First-principles data

formula & symmetry & functional & remark & mixing enthalpy with respect to Pm$\bar{3}$m Fe$_{3}$Ga and Pm$\bar{3}$m Ni$_{3}$Ga [meV atom⁻¹] \\
\hline
Fe-Ni-Ga compound Fe$_{3}$Ni$_{3}$Ga$_{2}$ & Fmmm & r²SCAN & doubtful: the cell and its end members may not have kept one structure & 33.11 \\